* HfO2, antipolar o-phase (Pbca), Sr on 3.12% of cation sites, 1.56% of O sites vacant for charge compensation and another 1.56% of O sites vacant without compensation, cell and ions relaxed to zero stress, single Hf31SrO62 SQS cell: r²SCAN+rVV10 average Bader charge of Sr 1.60 e, average Bader charge of Hf 2.69 e, average Bader charge of O -1.37 e
* ZrO2 + 6.25 at.% Sr (cation basis), orthorhombic Pbca, antipolar, with 3.12% of O sites empty to balance the dopant charge, epitaxially strained to the (001) plane of the polar phase at 0% biaxial strain, in its own lowest-energy orientation, single Zr30Sr2O62 SQS: r²SCAN+rVV10 average Bader charge of Sr 1.61 e, average Bader charge of Zr 2.68 e, average Bader charge of O -1.35 e